Formula  Symmetry  Theory  Result
ScCaF5  C2/c  r2SCAN meta-GGA  Vzz at the Ca nucleus -3.28 ×10²¹ V/m²; electric field gradient asymmetry η at the calcium nucleus 0.28; magnitude of the Ca quadrupole coupling constant 3.24 MHz; maximum calcium nuclear quadrupole resonance (NQR) frequency 0.688 MHz; Vzz at the Sc nucleus 4.36 ×10²¹ V/m²; electric field gradient asymmetry η at the scandium nucleus 0.70
C5H10Cl2CuN4  P-1  r2SCAN+rVV10  Vzz at the Cu nucleus -12.8 ×10²¹ V/m²; electric field gradient asymmetry η at the copper nucleus 0.23; magnitude of the Cu quadrupole coupling constant 68.0 MHz; maximum copper nuclear quadrupole resonance (NQR) frequency 34.3 MHz
FrIF4  I4/mcm  r2SCAN meta-GGA  Vzz at the Fr nucleus 5.28 ×10²¹ V/m²; electric field gradient asymmetry η at the francium nucleus 0.00; Vzz at the I nucleus -223 ×10²¹ V/m²; electric field gradient asymmetry η at the iodine nucleus 0.00; magnitude of the I quadrupole coupling constant 3713 MHz; maximum iodine nuclear quadrupole resonance (NQR) frequency 1114 MHz
C11H7O3Re  P-1  r2SCAN+rVV10  Vzz at the Re nucleus 12.2 ×10²¹ V/m²; electric field gradient asymmetry η at the rhenium nucleus 0.27; magnitude of the Re quadrupole coupling constant 574 MHz; maximum rhenium nuclear quadrupole resonance (NQR) frequency 170 MHz
C14H14N4O3S  P21  r2SCAN+rVV10  Vzz at the S nucleus 20.3 ×10²¹ V/m²; electric field gradient asymmetry η at the sulfur nucleus 0.88; magnitude of the S quadrupole coupling constant 34.1 MHz; maximum sulfur nuclear quadrupole resonance (NQR) frequency 19.1 MHz
Ag3Pt9B5  P-62m  r2SCAN meta-GGA  Vzz at the Ag nucleus 3.49 ×10²¹ V/m²; electric field gradient asymmetry η at the silver nucleus 0.57
MnRhAu2  I-4m2  r2SCAN meta-GGA  Vzz at the Mn nucleus -1.19 ×10²¹ V/m²; electric field gradient asymmetry η at the manganese nucleus 0.00; magnitude of the Mn quadrupole coupling constant 9.52 MHz; maximum manganese nuclear quadrupole resonance (NQR) frequency 2.86 MHz
AuCu2Rb2Br6  C2/m  r2SCAN+rVV10  Vzz at the Rb nucleus 1.70 ×10²¹ V/m²; electric field gradient asymmetry η at the rubidium nucleus 0.90; magnitude of the Rb quadrupole coupling constant 5.47 MHz; maximum rubidium nuclear quadrupole resonance (NQR) frequency 3.09 MHz; Vzz at the Cu nucleus 6.52 ×10²¹ V/m²; electric field gradient asymmetry η at the copper nucleus 0.50
Pd3SrBa7  Cm  r2SCAN+rVV10  Vzz at the Sr nucleus 0.92 ×10²¹ V/m²; electric field gradient asymmetry η at the strontium nucleus 0.27; magnitude of the Sr quadrupole coupling constant 6.82 MHz; maximum strontium nuclear quadrupole resonance (NQR) frequency 1.13 MHz
Sn2NiCa2  C2/m  r2SCAN meta-GGA  Vzz at the Ni nucleus 2.01 ×10²¹ V/m²; electric field gradient asymmetry η at the nickel nucleus 0.24; magnitude of the Ni quadrupole coupling constant 7.87 MHz; maximum nickel nuclear quadrupole resonance (NQR) frequency 3.98 MHz
C10H10Br2CdN2S2  Fdd2  r2SCAN+rVV10  Vzz at the S nucleus 19.7 ×10²¹ V/m²; electric field gradient asymmetry η at the sulfur nucleus 0.50; magnitude of the S quadrupole coupling constant 33.0 MHz; maximum sulfur nuclear quadrupole resonance (NQR) frequency 17.2 MHz; Vzz at the Br nucleus 20.3 ×10²¹ V/m²; electric field gradient asymmetry η at the bromine nucleus 0.36
Al6GaCu10  P-31m  r2SCAN meta-GGA  Vzz at the Ga nucleus 1.20 ×10²¹ V/m²; electric field gradient asymmetry η at the gallium nucleus 0.00; magnitude of the Ga quadrupole coupling constant 4.95 MHz; maximum gallium nuclear quadrupole resonance (NQR) frequency 2.48 MHz; Vzz at the Al nucleus 1.61 ×10²¹ V/m²; electric field gradient asymmetry η at the aluminum nucleus 0.43
IrNiS4  P21/c  r2SCAN meta-GGA  Vzz at the Ni nucleus 2.63 ×10²¹ V/m²; electric field gradient asymmetry η at the nickel nucleus 0.80; magnitude of the Ni quadrupole coupling constant 10.3 MHz; maximum nickel nuclear quadrupole resonance (NQR) frequency 5.68 MHz
Y4CuAl  C2/c  r2SCAN meta-GGA  Vzz at the Cu nucleus 5.65 ×10²¹ V/m²; electric field gradient asymmetry η at the copper nucleus 0.93; magnitude of the Cu quadrupole coupling constant 30.1 MHz; maximum copper nuclear quadrupole resonance (NQR) frequency 17.1 MHz; Vzz at the Al nucleus 2.65 ×10²¹ V/m²; electric field gradient asymmetry η at the aluminum nucleus 0.24
Li8Sb2S  Immm  r2SCAN meta-GGA  Vzz at the Sb nucleus -5.47 ×10²¹ V/m²; electric field gradient asymmetry η at the antimony nucleus 0.02; magnitude of the Sb quadrupole coupling constant 71.8 MHz; maximum antimony nuclear quadrupole resonance (NQR) frequency 21.5 MHz; Vzz at the S nucleus 2.81 ×10²¹ V/m²; electric field gradient asymmetry η at the sulfur nucleus 0.30
W2MoMnB4  Pmm2  r2SCAN meta-GGA  Vzz at the Mo nucleus 1.93 ×10²¹ V/m²; electric field gradient asymmetry η at the molybdenum nucleus 0.80; magnitude of the Mo quadrupole coupling constant 1.03 MHz; maximum molybdenum nuclear quadrupole resonance (NQR) frequency 0.280 MHz; Vzz at the Mn nucleus -1.57 ×10²¹ V/m²; electric field gradient asymmetry η at the manganese nucleus 0.09